Calculated properties

Within hybrid DFT (HSE06), a Zn dopant on a Nb site in A15 Nb₃Pt (1 in 24) is found to have a density of electronic states g(E) within roughly 0.4 eV on either side of the Fermi level of 0.710 states/eV per atom.

Within SevenNet-l3i5 (machine-learned potential), LaZnSi (P63/mmc) is found to have a ΔHf of -0.7 eV/atom.

Within PET-OMAD-S (machine-learned potential), HfZrMoZn (F4̄3m) is found to have a mean atomic volume of 18 Å3/atom.

PdAu₄Al (Amm2) was studied in EAM (force field), where its Hill-averaged shear modulus GH equals 30.79 GPa, its modulus of elasticity (Hill average) equals 86.41 GPa, its ν_VRH equals 0.403, its longitudinal wave velocity of the polycrystalline aggregate equals 3.510 km s⁻¹, its transverse sound velocity vt of the polycrystalline aggregate equals 1.415 km s⁻¹ and its θD from elastic constants equals 187.1 K.